{"compound": "CoPTe", "space_group": "Pca2_1", "method": "evGW0@PBEsol", "calculated energy band gap [eV]": 0.93}